Simulation summary

## IrPt₅ (space group C2/m)
DFT-PBEsol results
remark: without LO-TO splitting
top zone-centre optical mode: 201 cm⁻¹